DFT results

Crystal & Symmetry & Case & Functional & Result \\
\hline
orthorhombic Ti3CN2 & Immm & - & r²SCAN & shear modulus 208 GPa; Young's modulus 502 GPa \\
tetragonal BaPtAl & P4/nmm & - & r²SCAN & net moment 0.00 μB per atom \\
cubic Sr6Zn3Ga2Sn2Se16 & I213 & - & r²SCAN+rVV10 & volume 27.1 Å³ per atom \\
trigonal NaMgAlB14C6N8 & P3 & - & r²SCAN & density 2.33 g/cm³; cohesive energy 6.37 eV/atom \\
cubic PdAg7 & Fm-3m & - & r²SCAN & volume 16.9 Å³ per atom \\
tetragonal PaPdGa4Sb(001) surface & P4/mmm & sites: 2 & RPA, on RPBE's structures & adsorption energy of CO in the RPA -1.07 eV \\
hexagonal MoPo2 & P63/mmc & - & r²SCAN+rVV10 & step in the vacuum level across a free layer 0.00 eV \\
orthorhombic Sc2HfC3 & Immm & - & r²SCAN & volume 12.7 Å³ per atom \\
rhombohedral Zr13Nb6C18O2(0001) surface & R-3m & - & r²SCAN & adsorption energy of F by r2SCAN 0.58 eV \\
monoclinic U3Zr2C5 & C2/m & - & r²SCAN & density 10.92 g/cm³; energy above competing phases 16 meV/atom; cohesive energy 7.13 eV/atom; states at Fermi level 0.60 per eV per atom \\
orthorhombic CoScCrO4 & Imma & start: r²SCAN & DFT (r²SCAN) & band gap of the r2SCAN run from which G0W0 starts 1.56 eV \\
rhombohedral GaSi2As & R3m & neutral Ga vacancy (V_Ga), Ga-rich growth conditions & r²SCAN+rVV10 & defect formation energy 3.27 eV \\